Calculated properties

Calculations on NaBS2 (No. 14) with DFT-PBEsol yield a harmonic average of the effective mass of holes over crystal directions of 0.731 m₀, a VRH shear modulus G of 5.82 GPa and a modulus of elasticity (Hill average) of 15.86 GPa.
Calculations on TaW3C2N2 (No. 25) (+2% biaxial strain in the (001) plane, other dimensions held) with DFT-PBEsol yield an average nearest-neighbor distance of 2.204 Å, a minimum first-shell distance around N of 2.196 Å and a first-shell N bond distance (max.) of 2.246 Å.
With DFT-PBEsol, we obtain for HfZrNi2Si4 (No. 6) (+1.5% biaxial strain in the (001) plane, other dimensions held) an average nearest-neighbor distance of 2.462 Å, a minimum first-shell distance around Si of 2.360 Å and a first-shell Si bond distance (max.) of 2.943 Å.
Calculations on Al3AsSb2 (No. 156) (-3% biaxial strain in the (11-20) plane) with DFT-PBEsol (remark: doubtful: it includes the strain energy of another functional's geometry) yield a strain energy per atom of 4.577 meV/atom.
With DFT-PBE, we obtain for Y2HfTiO7 (Cm) (remark: doubtful) an electron band mass of 5.16 m₀.
Calculations on Ga5NP2As2 (No. 160) with PET-OMAD-S (machine-learned potential) yield an average volume per atom of 19 Å3/atom.
With DFT-PBEsol, we obtain for LaNiZn2 (Cmmm) (+2.4% uniaxial strain along [010]) an a-axis lattice constant of 4.095 Å, a lattice constant b of 18.63 Å, a unit-cell parameter c of 3.946 Å, a volumetric mass density of 7.246 g/cm³, an average nearest-neighbor distance of 2.616 Å and a minimum first-shell distance around La of 3.068 Å.
With DFT-PBE, we obtain for Au2PbS3 (No. 9) an a-axis lattice constant of 7.793 Å, a lattice constant b of 16.08 Å, a unit-cell parameter c of 6.718 Å, a volumetric mass density of 5.503 g/cm³, an average nearest-neighbor distance of 2.380 Å and a ∠(a, c) of the conventional cell of 91.51 °.
With rSCAN, we obtain for Li2VTe2 (P-4m2) a DOS within ~0.2 eV of EF of 0.336 states/eV per atom, an electron spin polarization in an energy window around EF of 100 % and a largest local spin magnetic moment μ_spin of 2.649 Bohr magnetons.
With DFT-r2SCAN, we obtain for TaNbN2 (No. 156) (at 5 GPa) a DOS within ~0.4 eV of EF of 0.265 states/eV per atom.
With HSE06@PBE, we obtain for HfWO5 (No. 107) a theoretical E_gap of 3.3 eV.
With PBEsol+SOC, we obtain for a two-dimensional crystal of HfTaS2Te2 a DOS within ~0.2 eV of EF of 0.531 states/eV per atom.
With DFT-PBEsol, we obtain for a sheet of MoCl3 (+1.2% biaxial strain in its plane) a CBM depth below vacuum of 4.8 eV.
Calculations on Cd2Zn4S3Te3 (No. 8) (+3% biaxial strain in the (001) plane, other dimensions held) with DFT-PBE yield a theoretical lowest direct bandgap of 0.407 eV.
With DFT-r2SCAN, we obtain for Co3O4 (Fd-3m) a largest local spin magnetic moment μ_spin of 2.613 Bohr magnetons. Experiment gives it an ordered moment of 3.26 μB (spinel, for Co, 4.2 K, Co2+ on tetrahedral A sites).
Calculations on SnGeO4 (No. 113) (+1.12% shear strain between [100] and [001]) with PBE+D3 yield a theoretical lowest direct bandgap of 0.173 eV.
With rVV10, we obtain for H4FePtO4 (No. 10) a volumetric mass density of 5.837 g/cm³, an average nearest-neighbor distance of 1.225 Å, an a-axis lattice constant of 4.340 Å, a lattice constant b of 3.388 Å, a unit-cell parameter c of 6.173 Å and a ∠(a, c) of the conventional cell of 90.97 °.
With SevenNet-0 (machine-learned potential), we obtain for Sr2CaO3 (No. 164) (-2.4% biaxial strain in the (0001) plane) a strain energy per atom of 10.63 meV/atom and a ⟨σ∥⟩ (tension positive) of -4.401 GPa.
Calculations on Mg2HgPAs (P3m1) with DFT (LDA) yield a VRH shear modulus G of 25.93 GPa, a modulus of elasticity (Hill average) of 68.81 GPa, an elastic tensor component C11 of 106.9 GPa, an elastic tensor component C12 of 62.07 GPa, an elastic tensor component C13 of 39.31 GPa and an elastic tensor component C33 of 103.4 GPa.
With DFT (LDA), we obtain for Na2SO (No. 157) a theoretical E_gap of 0.8 eV.
Calculations on Sn3S4Se2 (No. 164) with PBE+D3(BJ) yield an average volume per atom of 23 Å3/atom.
Calculations on MnCr2O4 (No. 216) (+1% biaxial strain in the (001) plane) with PBEsol+U yield a largest local spin magnetic moment μ_spin of 4.558 Bohr magnetons.
With PET-OMat-S (machine-learned potential), we obtain for Sn2CGe (No. 156) an elastic tensor component C44 of 25.54 GPa, a VRH Poisson's ratio of 0.314, an empirically predicted hardness HV of 3.988 GPa, a polycrystalline longitudinal sound velocity of 4.071 km/s, an aggregate shear-wave velocity VS of 2.121 km/s and a Debye temperature from elastic constants of 249.3 K.
With PET-OMat-S (machine-learned potential), we obtain for Na2TaNbN4 (No. 12) a VRH shear modulus G of 89.50 GPa and a modulus of elasticity (Hill average) of 218.1 GPa.